Computed values

formula & symmetry & system & method & remark & result \\
\hline
tetragonal MgCd$_{2}$HgS$_{4}$ & I-42m & - & DFT-r2SCAN & doubtful: two programs disagree under PBEsol & isotropic average of the lattice thermal conductivity tensor at 300 K 2.557 W m⁻¹ K⁻¹; c-axis κ$_{lat}$ at 300 K 2.192 W m⁻¹ K⁻¹; κ$_{l}$,avg (300 K, no isotope scattering) 2.587 W m⁻¹ K⁻¹ \\
orthorhombic CuAl & Pmmm & on the lattice of PtAl & DFT-HSE06 & doubtful & mean carrier speed at the Fermi energy 9.370 10⁵ m/s \\